Simulation summary

Q: What does transition-state theory on HSE06-D3(BJ)//r2SCAN+rVV10 give for the reaction [C2H3O2]* + Ru(EtCp)2 → EtCp* + [C2H3O2]Ru(EtCp)* (Ru(EtCp)2 = bis(ethylcyclopentadienyl)ruthenium) at a full inhibitor layer of acetic acid (bound by AcOH + OH* → C2H3O2* + H2O; 6.7 per nm²), less one molecule per cell, on amorphous HfO2 with 6.7×10¹⁴ OH/cm² (1.19 nm² surface unit cell, gas-phase pressure of 10 Pa) (remark: not checked against measurements; from a constrained structure, not a true saddle; one patch of a glass that a learned potential made; with estimated vibrations)?
A: The log10(k/s⁻¹) from the adsorbed state at 250 °C is -34.3.